DFT results

oxygen vacancy with incorporated fluorine near the interface between amorphous SiO2 and the amorphous InGaZnO4 beneath it, d_int = 5.6 Å (in a-SiO2, from interface #1) by r2SCAN (remark: one site in one model; not checked against measurements) => binding energy (positive if bound) relative to a free F atom (charge +1 before and after) 7.06 eV, binding energy (positive if bound) relative to a free F atom (Fermi level at the VBM of amorphous InGaZnO4) 4.64 eV, binding energy (positive if bound) relative to a free F atom (Fermi level at mid-gap of amorphous InGaZnO4) 5.39 eV, binding energy (positive if bound) relative to a free F atom (Fermi level at the CBM of amorphous InGaZnO4) 6.15 eV
bare Cu(111), reaction SiH3(NSi2H6) → SiH2(NSi2H6)* + H*, 0.88 nm² cell by rev-vdW-DF2//r2SCAN+rVV10 (remark: not checked against measurements) => reaction energy (from the separated reactants to the adsorbed products, with the surface annealed) -1.06 eV
Ti(CH3CH(CH3)O)2 adsorbed on Si-terminated C54-TiSi2(111) by rev-vdW-DF2 => shortest bond from adsorbate Ti to surface Si 2.59 Å, shortest bond from adsorbate Ti to surface Ti 2.90 Å, shortest bond from adsorbate O to surface Si 1.85 Å, C-C bond length within the adsorbate 1.52 Å, longest Ti-O bond length within the adsorbate 2.00 Å, longest C-O bond length within the adsorbate 1.46 Å
w-Zn0.67Mg0.33O with 2.08% Ce and 2.08% compensating vacancies on the cation sublattice, cell and ions relaxed to zero stress, single Zn30Mg16CeO48 SQS cell by HSE06 (remark: this method missed its lab check) => computed band gap (counting any defect levels) 3.10 eV